Simulation summary

Cu2Al2Se3S (C2), As on Se's site
functional: the study of a defect (r2SCAN, against HSE06's band edges)
defect formation energy at mid-gap under the most favorable growth conditions: 0.56 eV

Zn5Te4Se (P3m1, no. 156), In_Zn
functional: the study of a defect (r2SCAN+rVV10, against HSE06's band edges)
defect formation energy at mid-gap under the most favorable growth conditions: 0.29 eV

NaGaBr4 (Pnma), interstitial H
functional: the study of a defect (r2SCAN+rVV10, against HSE06's band edges)
defect formation energy at mid-gap under the most favorable growth conditions: 2.00 eV

Ag2GeO3 (P2_12_12_1, no. 19), Li_Ag
functional: the study of a defect (r2SCAN, against HSE06's band edges)
defect formation energy at mid-gap under the most favorable growth conditions: 0.33 eV

BeZnSi2As4 (I-4, no. 82), Ca_Zn
functional: the study of a defect (r2SCAN, against HSE06's band edges)
defect formation energy at mid-gap under the most favorable growth conditions: 2.20 eV
defect formation energy E_f (most stable site, EF at mid-gap, growth conditions favoring the defect): 2.20 eV

InAl3As4 (P-43m, no. 215), Na_Al
functional: the study of a defect (r2SCAN, against HSE06's band edges, with one trapped carrier's self-interaction removed)
defect formation energy at mid-gap under the most favorable growth conditions: 1.69 eV

β-Mg2Si, Au_i
functional: the study of a defect (r2SCAN, against HSE06's band edges)
defect formation energy at mid-gap under the most favorable growth conditions: 1.57 eV
interstitial E_f at EF = Eg/2 (elemental chemical potential): 0.64 eV

In4GeS4 (Pa-3, no. 205), Mg_In
functional: the study of a defect (r2SCAN, against HSE06's band edges, with one trapped carrier's self-interaction removed)
defect formation energy at mid-gap under the most favorable growth conditions: 1.58 eV

CdZnS2 (P-4m2, no. 115), Cu_Cd
functional: the study of a defect (r2SCAN, against HSE06's band edges)
defect formation energy at mid-gap under the most favorable growth conditions: 0.42 eV

β-CdP2 (P43212), Ga on P's site
functional: the study of a defect (r2SCAN, against HSE06's band edges)
defect formation energy at mid-gap under the most favorable growth conditions: 1.86 eV

Sb16Se21S3 (P-1, no. 2), Ca_Sb
functional: the study of a defect (r2SCAN+rVV10, against HSE06's band edges)
defect formation energy at mid-gap under the most favorable growth conditions: 0.38 eV

Ge4SeS3 (P-1), Li on Ge's site
functional: the study of a defect (r2SCAN+rVV10, against HSE06's band edges)
defect formation energy at mid-gap under the most favorable growth conditions: 0.13 eV

brookite TiO2 (Pbca), Mn on Ti's site
functional: the study of a defect (r2SCAN, against HSE06's band edges)
defect formation energy at mid-gap under the most favorable growth conditions: 0.17 eV
defect formation energy E_f (most stable site, EF at mid-gap, growth conditions favoring the defect): 0.17 eV

B-Nb2O5 (C2/c, no. 15), S_i
functional: the study of a defect (r2SCAN, against HSE06's band edges)
defect formation energy at mid-gap under the most favorable growth conditions: -0.29 eV
interstitial E_f at EF = Eg/2 (elemental chemical potential): -0.29 eV

In3GaO6 (R-3, no. 148), F_i
functional: the study of a defect (r2SCAN, against HSE06's band edges)
defect formation energy at mid-gap under the most favorable growth conditions: 2.01 eV
interstitial E_f at EF = Eg/2 (elemental chemical potential): -0.83 eV

CS2 (Cmce, no. 64), H_i
functional: the study of a defect (r2SCAN+rVV10, against HSE06's band edges)
defect formation energy at mid-gap under the most favorable growth conditions: 1.72 eV